Relaxed structures from a DFT study of Pd on Si's site at the 30° Shockley partial in Si (Fd-3m)

They can include metastable forms and reference structures, such as a clean host or a free molecule. Learned potentials proposed many of the starting structures, and made any amorphous part.

The defect in the perfect supercell (PdSi575, charge -1, net moment 1 μB), relaxed in r2SCAN:
576
Lattice="20.0042 -18.8602 0 20.0042 18.8602 0 0 0 15.3993" pbc="T T T"
Si 22.222 -15.721 -0.001
Si 22.228 -13.362 0.001
Si 24.451 -12.574 0.004
Si 17.785 -10.217 0
Si 24.457 -10.216 0.006
Si 20.008 -9.431 0.003
Si 26.68 -9.427 0.008
Si 13.337 -7.073 0
Si 20.009 -7.074 0.003
Si 26.668 -7.07 0.014
Si 15.56 -6.288 0.001
Si 22.232 -6.287 0.004
Si 28.889 -6.286 0.014
Si 8.888 -3.929 -0.001
Si 15.559 -3.931 0.002
Si 22.229 -3.93 0.002
Si 11.112 -3.144 0.001
Si 17.782 -3.146 0.003
Si 24.451 -3.143 -0.001
Si 11.112 -0.786 0.003
Si 17.782 -0.79 0.004
Si 6.663 -0.002 0
Si 13.335 -0.002 0.005
Si 20.005 -0.002 0.002
Si 6.665 2.355 0.003
Si 13.336 2.356 0.007
Si 20.004 2.355 0.003
Si 8.888 3.139 0.006
Si 15.561 3.136 0.007
Si 22.227 3.143 0
Si 8.89 5.494 0.009
Si 15.562 5.49 0.013
Si 22.226 5.501 0.001
Si 11.111 6.275 0.015
Si 17.783 6.282 0.006
Si 11.123 8.626 0.02
Si 17.781 8.639 0.006
Si 20.003 9.428 0.002
Si 20 11.786 -0.001
Si 13.377 9.301 0.081
Si 18.888 -15.722 1.92
Si 18.893 -13.363 1.923
Si 25.562 -13.361 1.93
Si 14.448 -12.575 1.92
Si 21.116 -12.576 1.926
Si 14.449 -10.217 1.923
Si 21.12 -10.218 1.928
Si 27.788 -10.218 1.935
Si 10.002 -9.429 1.921
Si 16.672 -9.431 1.925
Si 23.343 -9.43 1.93
Si 10.002 -7.071 1.923
Si 16.672 -7.074 1.927
Si 23.337 -7.072 1.934
Si 30.008 -7.077 1.933
Si 12.225 -6.287 1.924
Si 18.896 -6.289 1.928
Si 25.557 -6.286 1.936
Si 32.242 -6.34 1.883
Si 32.222 -3.972 1.854
Si 5.551 -3.928 1.921
Si 12.224 -3.929 1.926
Si 18.894 -3.932 1.928
Si 25.562 -3.929 1.924
Si 34.436 -3.164 1.894
Si 7.775 -3.144 1.924
Si 14.447 -3.145 1.928
Si 21.116 -3.145 1.927
Si 27.785 -3.143 1.915
Si 1.102 -0.791 1.917
Si 7.776 -0.787 1.926
Si 14.447 -0.788 1.93
Si 21.116 -0.788 1.927
Si 27.783 -0.785 1.918
Si 34.442 -0.803 1.903
Si 3.326 -0.003 1.922
Si 9.999 -0.003 1.929
Si 16.671 -0.005 1.93
Si 23.338 0 1.923
Si 30.007 -0.003 1.902
Si 36.664 -0.011 1.911
Si 36.67 2.349 1.916
Si 3.331 2.355 1.924
Si 10 2.354 1.931
Si 16.671 2.351 1.934
Si 23.337 2.358 1.924
Si 30.005 2.356 1.913
Si 5.554 3.142 1.927
Si 12.224 3.136 1.935
Si 18.893 3.14 1.929
Si 25.56 3.145 1.921
Si 32.228 3.14 1.913
Si 12.227 5.491 1.94
Si 18.893 5.497 1.931
Si 25.56 5.503 1.922
Si 32.229 5.499 1.918
Si 7.78 6.285 1.933
Si 21.114 6.286 1.926
Si 27.782 6.291 1.919
Si 21.114 8.644 1.927
Si 27.783 8.648 1.921
Si 10.007 9.425 1.937
Si 16.674 9.418 1.937
Si 23.336 9.431 1.923
Si 16.656 11.778 1.911
Si 23.335 11.789 1.923
Si 18.881 12.564 1.922
Si 25.557 12.576 1.922
Si 18.871 14.922 1.906
Si 21.097 15.711 1.914
Si 14.466 6.23 1.966
Si 14.478 8.566 1.992
Si 20.001 -16.506 3.845
Si 22.224 -15.719 3.849
Si 15.559 -13.363 3.845
Si 17.782 -12.576 3.848
Si 11.114 -10.215 3.846
Si 17.784 -10.218 3.85
Si 13.337 -9.43 3.848
Si 13.337 -7.073 3.85
Si 8.89 -6.285 3.847
Si 8.888 -3.928 3.849
Si 28.896 -3.934 3.838
Si 35.551 -3.939 3.827
Si 31.125 -3.167 3.795
Si 4.436 -3.144 3.845
Si 24.451 -3.144 3.848
Si 4.44 -0.786 3.847
Si 24.45 -0.786 3.848
Si 31.117 -0.803 3.821
Si 37.778 -0.793 3.838
Si 26.673 0.001 3.843
Si 33.337 -0.009 3.83
Si 26.672 2.359 3.844
Si 33.338 2.35 3.837
Si 22.225 3.144 3.849
Si 28.894 3.146 3.837
Si 35.56 3.138 3.841
Si 28.894 5.504 3.842
Si 24.448 6.289 3.847
Si 31.118 6.287 3.843
Si 24.448 8.647 3.848
Si 26.669 9.436 3.844
Si 13.328 11.78 3.848
Si 19.999 11.786 3.847
Si 26.671 11.792 3.845
Si 15.551 12.563 3.841
Si 22.222 12.573 3.847
Si 22.216 14.93 3.841
Si 17.769 15.709 3.836
Si 19.997 18.856 3.843
Si 22.228 -13.361 3.851
Si 24.451 -12.574 3.855
Si 24.454 -10.216 3.856
Si 20.008 -9.432 3.853
Si 26.677 -9.431 3.859
Si 20.005 -7.075 3.855
Si 26.677 -7.073 3.858
Si 15.56 -6.288 3.852
Si 22.227 -6.288 3.858
Si 28.901 -6.292 3.859
Si 15.558 -3.931 3.853
Si 22.228 -3.931 3.852
Si 11.111 -3.144 3.851
Si 17.782 -3.147 3.853
Si 11.112 -0.787 3.854
Si 17.782 -0.79 3.855
Si 6.664 0 3.85
Si 13.335 -0.004 3.856
Si 20.004 -0.002 3.852
Si 6.667 2.357 3.853
Si 13.336 2.352 3.861
Si 20.004 2.355 3.854
Si 8.89 3.143 3.856
Si 15.567 3.118 3.872
Si 8.892 5.5 3.859
Si 15.571 5.466 3.885
Si 22.226 5.501 3.85
Si 11.116 6.284 3.863
Si 17.784 6.28 3.859
Si 11.115 8.642 3.866
Si 17.785 8.64 3.86
Si 13.341 9.42 3.872
Si 20.006 9.428 3.855
Si 32.224 -3.934 5.74
Si 30.009 -0.005 5.749
Si 18.891 -15.719 5.771
Si 18.894 -13.361 5.773
Si 25.564 -13.358 5.78
Si 14.448 -12.575 5.77
Si 21.117 -12.574 5.777
Si 14.449 -10.217 5.772
Si 21.12 -10.217 5.778
Si 27.789 -10.213 5.787
Si 10.002 -9.428 5.77
Si 16.673 -9.432 5.775
Si 23.344 -9.43 5.782
Si 10.002 -7.071 5.773
Si 16.672 -7.074 5.777
Si 23.345 -7.072 5.781
Si 30.01 -7.069 5.791
Si 12.225 -6.287 5.774
Si 18.895 -6.29 5.779
Si 25.569 -6.287 5.784
Si 32.235 -6.292 5.786
Si 5.552 -3.927 5.771
Si 12.223 -3.929 5.776
Si 18.893 -3.933 5.777
Si 25.564 -3.929 5.772
Si 7.775 -3.142 5.773
Si 14.447 -3.145 5.778
Si 21.115 -3.146 5.775
Si 27.788 -3.145 5.766
Si 34.447 -3.149 5.755
Si 1.107 -0.787 5.769
Si 7.777 -0.785 5.775
Si 14.447 -0.788 5.782
Si 21.115 -0.788 5.776
Si 27.784 -0.787 5.766
Si 34.447 -0.791 5.759
Si 3.33 0 5.772
Si 10 0.001 5.778
Si 16.673 -0.011 5.786
Si 23.337 0 5.771
Si 36.67 -0.004 5.764
Si 16.675 2.342 5.794
Si 3.333 2.358 5.774
Si 10.002 2.359 5.782
Si 23.337 2.358 5.772
Si 30.006 2.356 5.758
Si 36.672 2.354 5.767
Si 5.556 3.145 5.778
Si 12.225 3.144 5.785
Si 18.894 3.14 5.781
Si 25.559 3.147 5.768
Si 32.228 3.142 5.762
Si 12.226 5.502 5.79
Si 18.895 5.498 5.783
Si 25.559 5.505 5.77
Si 32.229 5.5 5.767
Si 7.783 6.289 5.784
Si 14.449 6.286 5.793
Si 21.116 6.286 5.778
Si 27.779 6.299 5.762
Si 14.445 8.646 5.803
Si 21.117 8.644 5.778
Si 27.781 8.653 5.767
Si 10.008 9.432 5.792
Si 16.669 9.429 5.782
Si 23.338 9.432 5.774
Si 16.663 11.787 5.772
Si 23.339 11.789 5.77
Si 18.887 12.571 5.772
Si 25.56 12.576 5.771
Si 18.885 14.929 5.763
Si 21.108 15.715 5.768
Si 20.004 -16.503 7.696
Si 22.227 -15.716 7.7
Si 15.56 -13.359 7.695
Si 22.231 -13.358 7.702
Si 17.784 -12.574 7.698
Si 24.454 -12.57 7.706
Si 11.114 -10.214 7.695
Si 17.786 -10.216 7.7
Si 24.458 -10.212 7.707
Si 13.338 -9.43 7.697
Si 20.01 -9.431 7.704
Si 26.682 -9.425 7.713
Si 13.336 -7.073 7.699
Si 20.01 -7.074 7.704
Si 26.685 -7.067 7.712
Si 8.89 -6.285 7.698
Si 15.559 -6.288 7.702
Si 22.234 -6.288 7.707
Si 28.91 -6.284 7.724
Si 8.888 -3.928 7.699
Si 15.559 -3.932 7.703
Si 22.227 -3.93 7.699
Si 28.896 -3.926 7.694
Si 35.557 -3.928 7.686
Si 17.784 -3.151 7.704
Si 4.441 -3.142 7.696
Si 11.111 -3.142 7.701
Si 24.448 -3.143 7.694
Si 31.119 -3.14 7.667
Si 4.443 -0.784 7.698
Si 11.112 -0.785 7.704
Si 17.785 -0.795 7.707
Si 24.448 -0.785 7.694
Si 31.114 -0.78 7.678
Si 37.782 -0.787 7.691
Si -0.003 0 7.694
Si 6.666 0.003 7.701
Si 13.335 0.001 7.706
Si 20.005 -0.003 7.702
Si 26.669 0.004 7.689
Si 33.339 0.001 7.684
Si 6.669 2.361 7.703
Si 13.336 2.36 7.71
Si 20.006 2.354 7.704
Si 26.67 2.362 7.69
Si 33.339 2.358 7.688
Si 8.892 3.148 7.707
Si 15.559 3.145 7.711
Si 22.228 3.143 7.7
Si 35.562 3.143 7.692
Si 28.887 3.165 7.672
Si 8.895 5.506 7.71
Si 15.557 5.505 7.719
Si 22.228 5.501 7.701
Si 28.89 5.516 7.683
Si 11.117 6.295 7.715
Si 17.781 6.287 7.706
Si 24.45 6.289 7.697
Si 31.118 6.29 7.691
Si 17.779 8.645 7.708
Si 24.45 8.647 7.698
Si 11.117 8.654 7.723
Si 13.339 9.441 7.731
Si 20.002 9.431 7.702
Si 26.672 9.434 7.696
Si 13.33 11.801 7.733
Si 20.007 11.789 7.694
Si 26.671 11.791 7.697
Si 15.557 12.573 7.701
Si 22.228 12.574 7.694
Si 22.223 14.932 7.694
Si 17.776 15.716 7.689
Si 18.893 -15.716 9.621
Si 18.897 -13.358 9.623
Si 25.568 -13.353 9.631
Si 14.449 -12.571 9.62
Si 21.12 -12.572 9.627
Si 14.45 -10.215 9.622
Si 21.125 -10.214 9.629
Si 27.798 -10.204 9.64
Si 10.003 -9.429 9.621
Si 16.673 -9.43 9.625
Si 23.349 -9.427 9.634
Si 10.002 -7.072 9.623
Si 16.673 -7.073 9.626
Si 23.352 -7.069 9.633
Si 12.225 -6.287 9.624
Si 18.897 -6.29 9.628
Si 25.578 -6.283 9.64
Si 5.553 -3.927 9.622
Si 12.224 -3.93 9.625
Si 18.896 -3.934 9.628
Si 25.558 -3.926 9.619
Si 32.22 -3.911 9.598
Si 7.776 -3.141 9.624
Si 14.447 -3.145 9.627
Si 21.117 -3.145 9.626
Si 27.776 -3.137 9.614
Si 34.447 -3.14 9.61
Si 1.109 -0.785 9.62
Si 7.778 -0.783 9.626
Si 14.447 -0.788 9.629
Si 21.117 -0.788 9.626
Si 27.779 -0.777 9.612
Si 34.449 -0.783 9.61
Si 3.332 0.003 9.623
Si 10.001 0.004 9.629
Si 16.671 -0.005 9.629
Si 23.339 0 9.622
Si 36.672 0.001 9.615
Si 29.986 0.052 9.576
Si 3.336 2.361 9.625
Si 10.003 2.362 9.632
Si 16.672 2.352 9.631
Si 23.339 2.357 9.623
Si 29.994 2.394 9.593
Si 36.675 2.359 9.617
Si 5.559 3.148 9.628
Si 18.894 3.141 9.628
Si 25.561 3.146 9.619
Si 32.227 3.15 9.611
Si 12.225 3.151 9.635
Si 12.226 5.511 9.643
Si 18.893 5.499 9.629
Si 25.561 5.503 9.621
Si 32.23 5.505 9.616
Si 7.787 6.297 9.636
Si 14.448 6.301 9.645
Si 21.116 6.287 9.625
Si 27.783 6.291 9.617
Si 21.115 8.644 9.626
Si 27.783 8.647 9.62
Si 16.669 9.434 9.633
Si 23.337 9.432 9.623
Si 16.68 11.79 9.62
Si 23.336 11.789 9.622
Si 18.899 12.574 9.618
Si 25.559 12.576 9.622
Si 18.889 14.932 9.616
Si 21.111 15.718 9.618
Si 30.021 -9.412 9.652
Si 30.027 -7.052 9.66
Si 32.252 -6.269 9.689
Si 14.44 8.666 9.667
Si 20.001 -18.858 11.544
Si 20.005 -16.501 11.546
Si 22.228 -15.713 11.549
Si 15.561 -13.356 11.545
Si 17.785 -12.572 11.548
Si 11.114 -10.215 11.546
Si 13.337 -9.43 11.548
Si 13.337 -7.073 11.549
Si 8.889 -6.286 11.548
Si 8.889 -3.928 11.549
Si 28.892 -3.911 11.534
Si 35.558 -3.928 11.536
Si 4.44 -3.142 11.547
Si 24.451 -3.143 11.548
Si 31.072 -3.025 11.455
Si 4.443 -0.784 11.548
Si 24.45 -0.785 11.547
Si 37.783 -0.785 11.541
Si 31.091 -0.7 11.493
Si 26.672 0.004 11.542
Si 33.336 0.011 11.532
Si 26.671 2.361 11.543
Si 33.342 2.365 11.537
Si 22.227 3.143 11.549
Si 35.564 3.148 11.542
Si 28.893 3.15 11.538
Si 22.227 5.501 11.55
Si 28.893 5.506 11.543
Si 24.449 6.288 11.546
Si 31.118 6.288 11.543
Si 24.449 8.646 11.547
Si 26.671 9.432 11.546
Si 20.001 11.787 11.548
Si 26.67 11.79 11.547
Si 15.569 12.576 11.543
Si 22.223 12.573 11.547
Si 22.221 14.931 11.545
Si 17.774 15.718 11.539
Si 22.234 -13.355 11.552
Si 24.458 -12.566 11.556
Si 17.786 -10.215 11.55
Si 24.467 -10.207 11.559
Si 20.01 -9.43 11.553
Si 26.693 -9.415 11.568
Si 20.01 -7.074 11.553
Si 26.709 -7.056 11.567
Si 15.56 -6.288 11.551
Si 22.233 -6.287 11.554
Si 28.947 -6.269 11.607
Si 15.559 -3.931 11.552
Si 22.229 -3.929 11.551
Si 11.112 -3.143 11.55
Si 17.783 -3.147 11.552
Si 11.112 -0.786 11.552
Si 17.783 -0.79 11.553
Si 6.667 0.004 11.551
Si 13.335 -0.001 11.554
Si 20.005 -0.002 11.551
Si 6.671 2.363 11.553
Si 13.336 2.356 11.557
Si 20.005 2.355 11.552
Si 15.561 3.137 11.555
Si 8.893 3.153 11.556
Si 8.9 5.513 11.561
Si 15.561 5.493 11.558
Si 11.121 6.311 11.568
Si 17.782 6.284 11.554
Si 17.781 8.642 11.555
Si 11.13 8.674 11.584
Si 20.003 9.429 11.55
Si 13.342 9.494 11.6
Si 13.341 11.865 11.66
Si 32.135 -3.887 13.294
Si 34.388 -3.164 13.431
Si 18.89 -15.718 13.471
Si 18.895 -13.36 13.473
Si 25.571 -13.352 13.48
Si 14.448 -12.573 13.47
Si 21.118 -12.573 13.476
Si 14.449 -10.216 13.473
Si 21.123 -10.215 13.478
Si 27.818 -10.193 13.491
Si 10.002 -9.429 13.471
Si 16.673 -9.431 13.475
Si 23.346 -9.428 13.481
Si 30.042 -9.37 13.509
Si 10.002 -7.072 13.473
Si 16.673 -7.073 13.476
Si 23.347 -7.07 13.479
Si 30.101 -7.002 13.544
Si 12.225 -6.287 13.474
Si 18.896 -6.289 13.477
Si 25.57 -6.284 13.481
Si 5.552 -3.928 13.472
Si 12.224 -3.93 13.475
Si 18.895 -3.931 13.477
Si 25.563 -3.926 13.473
Si 7.776 -3.143 13.473
Si 14.447 -3.145 13.477
Si 21.117 -3.145 13.476
Si 27.784 -3.139 13.467
Si 1.106 -0.788 13.469
Si 7.777 -0.785 13.475
Si 14.447 -0.787 13.478
Si 21.116 -0.787 13.476
Si 27.782 -0.782 13.467
Si 34.441 -0.8 13.454
Si 3.33 0.001 13.472
Si 10 0 13.477
Si 16.671 -0.005 13.478
Si 23.339 0 13.473
Si 30.002 0.011 13.458
Si 36.662 -0.003 13.462
Si 3.335 2.36 13.474
Si 10.002 2.357 13.48
Si 16.672 2.352 13.48
Si 23.338 2.358 13.473
Si 30.002 2.365 13.466
Si 36.672 2.355 13.466
Si 5.558 3.149 13.477
Si 12.225 3.143 13.482
Si 18.893 3.141 13.477
Si 25.56 3.145 13.47
Si 32.227 3.144 13.464
Si 12.227 5.5 13.486
Si 18.893 5.498 13.479
Si 25.56 5.503 13.471
Si 32.229 5.501 13.468
Si 7.79 6.303 13.485
Si 14.454 6.276 13.483
Si 21.115 6.286 13.475
Si 27.782 6.291 13.469
Si 14.451 8.628 13.495
Si 21.115 8.644 13.475
Si 27.783 8.647 13.471
Si 16.67 9.424 13.481
Si 23.337 9.431 13.473
Si 16.665 11.782 13.473
Si 23.335 11.788 13.472
Si 18.886 12.567 13.473
Si 25.558 12.574 13.472
Si 18.881 14.926 13.465
Si 21.105 15.714 13.469
Pd 32.303 -6.183 13.606
Si 31.121 -3.168 15.317
Si 19.998 -16.511 15.395
Si 15.559 -13.362 15.395
Si 17.782 -12.575 15.398
Si 11.114 -10.215 15.396
Si 13.337 -9.43 15.398
Si 8.889 -6.286 15.398
Si 35.509 -3.971 15.356
Si 28.894 -3.929 15.391
Si 4.438 -3.144 15.396
Si 4.441 -0.787 15.397
Si 24.45 -0.785 15.398
Si 31.113 -0.802 15.376
Si 37.768 -0.805 15.385
Si 26.672 0.002 15.393
Si 33.332 -0.01 15.379
Si 33.337 2.35 15.387
Si 26.671 2.36 15.395
Si 28.893 3.149 15.391
Si 35.559 3.139 15.391
Si 28.893 5.505 15.394
Si 24.448 6.288 15.397
Si 31.118 6.288 15.393
Si 24.448 8.646 15.398
Si 26.671 9.433 15.396
Si 13.32 11.591 15.39
Si 26.67 11.79 15.397
Si 15.502 12.521 15.383
Si 22.222 12.572 15.397
Si 22.219 14.93 15.393
Si 17.736 15.691 15.378
Si 19.989 18.849 15.392
